Simulation summary

hydrogen-free a-SiOC containing 9 at.% carbon (Si42C10O64 cell), reaction Si-O + NH3 → Si-NH2 + H-O of one molecule with one Si-O bond, search over bonds of this kind, lowest result / r2SCAN+rVV10 (remark: barely checked against measurements; the glass is a bond-switching model; probably about 0.2 eV too low, to judge by coupled cluster on molecules) / transition-state energy (relative to the free gas and the empty glass) -0.41 eV
a-HfO2 (6.7 OH/nm²), reaction O-[C4H12NSi]* + HfCp2Me2 → O-Hf(C5H5)2Me* + [C4H12NSi]Me (HfCp2Me2 = bis(cyclopentadienyl)dimethylhafnium) at a full inhibitor layer of bis(dimethylamino)dimethylsilane (bound by SiMe2(NMe2)2 + H* → SiC4H12N* + C2H7N; 1.7 per nm²), simulation cell cross-section 1.19 nm² / r2SCAN+rVV10 (remark: not checked against measurements; a higher saddle may lie on the way; from a constrained structure, not a true saddle; one patch of a glass that a learned potential made) / transition-state energy (relative to the separated reactants) 2.75 eV / activation barrier (from the adsorbed state) 3.37 eV